Simulation summary

Calculations on Cs2AgIrCl6 in P-3m1 with GGA-PBEsol yield a static dielectric constant of 6.7.

With GGA-PBEsol, we obtain for PbTi2SnO6 in Amm2 (under biaxial strain of +2.4% in the (001) plane) (remark: doubtful) a static dielectric constant of 70.7.

Calculations on Rb2ZnCl4 (rubidium tetrachlorozincate) in I4/mmm with DFT-LDA yield a static dielectric constant of 9.2.

With r2SCAN+D3(BJ), we obtain for Na2LiTlI4 in Cmmm a static dielectric constant of 11.9.